First-principles data

compound & space group & system & theory & remark & result \\
\hline
cubic Ba1 O6 Sr1 Ta1 Tl1 & No. 216 & - & BEEF-vdW & - & frequency of the highest optical mode at Γ in the computed cell 785.7 cm^-1 \\
monoclinic Cs1 Te2 V1 & No. 15 & - & DFT (LDA) & - & magnetic moment per atom 0.37 Bohr magnetons per atom \\
TaTiB4 & P6/mmm & - & DFT-r2SCAN & - & volume 8.8 Å³/atom \\
Zr3CuPd2Al3 & P-62m & - & SevenNet-0 (machine-learned potential) & doubtful: it relaxed to a cell whose proportions differ from the given one's by over 8% & volume 17.5 Å³/atom \\
hexagonal Co2 Te1 Y2 & No. 187 & - & r2SCAN+SOC & - & DOS within ~0.2 eV of E$_{F}$ 0.514 states/eV per atom; highest spin moment of any atom 1.518 μ_B; largest absolute orbital contribution to an atom's magnetic moment 0.055 μ_B \\
SrO4I2 & Ccce & - & HSE06+D3 & - & volumetric mass density 4.900 g/cc; average nearest-neighbor distance ⟨d$_{NN}$⟩ 1.956 Å; a-axis lattice constant 6.215 Å; lattice constant b 14.80 Å; lattice parameter c 5.973 Å; avg. NN distance at the I site (2 neighbors) 1.847 Å \\
rhombohedral Mg6 Se1 Te5 & No. 146 & under biaxial strain of +3% in the (10$\bar{1}$0) plane & PET-OMat-S (machine-learned potential) & - & lowest optical phonon frequency at Γ (imaginary shown as negative) 42.54 cm^-1 \\
Zr2TiSe4Te2 & C2/m & - & optB86b-vdW & - & calculated band gap 0.00 eV \\
orthorhombic P1 Ta1 Ti1 & No. 59 & - & rVV10 & - & calculated band gap 0.00 eV \\
trigonal Pd1 Pt3 Y2 Zn2 & No. 156 & - & WC & - & DOS within ~0.2 eV of E$_{F}$ 0.393 states/eV per atom \\
tetragonal Hf1 Nb1 Ni1 & No. 129 & - & rSCAN & - & calculated band gap 0.00 eV \\
trigonal Si1 Te3 Tl1 & No. 162 & - & vdW-DF-cx & - & E$_{form}$ -0.08 eV/atom \\
Mg2C & Fm-3m & +1.5% biaxial strain in the (001) plane & BLYP & - & lowest optical phonon frequency at Γ (imaginary shown as negative) 338.6 cm^-1 \\
Si6CSn2Ge3 & C2 & +1.6% biaxial strain in the (001) plane & HISS & - & calculated direct band gap 0.743 eV; E$_{strain}$ 6.451 meV atom⁻¹; ⟨σ$_{∥}$⟩ (tension positive) 3.120 GPa \\
In2PAs & R3m & +3% biaxial strain in the (0001) plane, other dimensions held & PET-OMat-S (machine-learned potential) & - & E$_{strain}$ 18.73 meV atom⁻¹; ⟨σ$_{∥}$⟩ (tension positive) 3.334 GPa \\
orthorhombic Ir1 Mo1 Pd2 & No. 63 & - & DFT (LDA) & - & DOS within ~0.4 eV of E$_{F}$ 0.810 states/eV per atom; formation energy referenced to the P63/mmc phases of MoIr$_{3}$ and MoPd$_{3}$ 46.78 meV atom⁻¹ \\